DFT results

Calculations on orthorhombic CuMgK₂H₅ in Cmc2₁ with r2SCAN meta-GGA yield a V/N of 15 Å3/atom.
With r2SCAN+rVV10, we obtain for Na2BaGeTe4 in I-42m an occupied Te 5s band center relative to the valence band maximum of -10.55 eV, a number of electrons in occupied 5p states per Te atom of 4.8 and an occupied Te 5p band center relative to the valence band maximum of -1.97 eV.